Computed values

According to DFT-LDA, a (0001)-oriented surface of TiMo4 (R-3m, #166) (18.1 Å thick layer) has a work function of 3.87 eV. According to r²SCAN, a film, in (010) orientation, of AlCu (~8 Å thick, indexed on the ordered crystal's axes, outermost Al replaced by Ti) has a work function of 4.54 eV. At the HSE level, a film, in (0001) orientation, of Mg4PdZn2 (thickness ≈ 7 Å, indices referred to the ordered cell) (remark: doubtful) shows a work function of 3.39 eV. At the r²SCAN level, a (10-10)-oriented surface of Y3CuGa2Al3 (P-62m, #189) (6.0 Å thick layer) shows a work function of 3.34 eV. At the GGA-PBEsol level, a film, in (311) orientation, of YbAl3 (about 8 Å thick, with indium in place of the outermost aluminum) shows a work function of 3.64 eV. According to HISS, a (001)-oriented surface of TaRh2 (Pnma, #62) (16.5 Å thick layer) has a work function of 4.31 eV. According to r²SCAN, a (010)-oriented surface of Ca6PdAu5 (Cmmm, #65) (22.6 Å thick layer) has a work function of 2.86 eV. At the BLYP level, the (100) surface of La2NBi (P4/nmm) (11.9 Å film) shows a work function of 2.13 eV. According to BEEF-vdW, a (100)-oriented surface of Ta4Rh5 (I4/mmm, #139) (16.8 Å thick layer) has a work function of 4.56 eV. At the r²SCAN+SOC level, a (0001)-oriented surface of La3Y2 (R-3m, #166) (14.6 Å thick layer) shows a work function of 3.13 eV. At the r²SCAN level, a (11-20) film of NiAuIn2 (about 8 Å thick, with Ag for the outermost In) shows a work function of 4.47 eV. At the LDA+SOC level, a (010)-oriented surface of WCoPt (Imm2, #44) (9.2 Å thick layer) shows a work function of 5.13 eV. According to optB88-vdW, a (100)-oriented surface of TaGa2Al (I4/mmm, #139) (3.8 Å thick layer) has a work function of 4.42 eV. According to r²SCAN+SOC, a (10-10)-oriented surface of HP-LaPdSn (6.6 Å thick layer) has a work function of 2.69 eV. At the HSE level, a (100)-oriented surface of Nb8V2Mo (C2/m, #12) (7.5 Å thick layer) shows a work function of 4.01 eV. According to DFT-LDA, a (110)-oriented surface of TiCoNiCu (P4mm, #99) (8.4 Å thick layer) (remark: doubtful) has a work function of 4.78 eV. According to GGA-PBEsol, a (100)-oriented surface of Ba3Al2Sn2 (Immm, #71) (9.1 Å thick layer) has a work function of 2.94 eV. At the AM05 level, a (11-20)-oriented surface of Pd2NiAu (R-3m, #166) (4.1 Å thick layer) shows a work function of 4.59 eV. At the HISS+SOC level, a (100)-oriented surface of IrGe (Pnma, #62) (8.3 Å thick layer) shows a work function of 4.95 eV. At the HSE level, a (10-10)-oriented surface of MgScNi (P-62m, #189) (6.1 Å thick layer) shows a work function of 3.28 eV. According to GGA-PBEsol, the (100) surface of CaPdAlSi2 (I-4m2) (8.1 Å film) has a work function of 4.06 eV. According to GGA-PBEsol, a film, in (101) orientation, of Fe8N (about 8 Å thick, with aluminum in place of the outermost iron) has a work function of 4.71 eV. At the GGA-PBEsol level, a (110)-oriented surface of TaNbMoMn (F-43m, #216) (6.6 Å thick layer) shows a work function of 4.73 eV. At the WC level, a (11-20)-oriented surface of Y3Sc2 (R-3m, #166) (5.1 Å thick layer) shows a work function of 2.29 eV. At the HSE level, a film, in (010) orientation, of Y2CuTe (thickness ≈ 11 Å, indices referred to the ordered cell) shows a work function of 3.71 eV. At the HSE level, a (110)-oriented surface of Mn2Fe3Co2 (C2/m, #12) (3.8 Å thick layer) shows a work function of 3.77 eV. According to DFT-LDA, a film, in (10-10) orientation, of Zr3CoNi2Al3 (thickness ≈ 12 Å, indices referred to the ordered cell) has a work function of 3.96 eV. At the MGGAC level, a (101) film of W2Mo (about 12 Å thick ({310} on the underlying cubic axes), with Ta for the outermost W) shows a work function of 3.96 eV. At the rev-vdW-DF2 level, a neutral Se-site vacancy (V_{Se}) (site 2 of 2) in a sheet of Zr3S2Se4 (simulation box of 27 atoms) shows a work function of 5.16 eV. According to r²SCAN, a (100)-oriented surface of Rh3BSn (I4/mcm, #140) (8.6 Å thick layer) has a work function of 4.36 eV. At the r²SCAN level, a (110)-oriented surface of Mg4RhNi (P4/mmm, #123) (4.4 Å thick layer) shows a work function of 3.77 eV. At the HSE level, a (11-20)-oriented surface of Ag5Al3 (R3m, #160) (5.8 Å thick layer) shows a work function of 4.03 eV.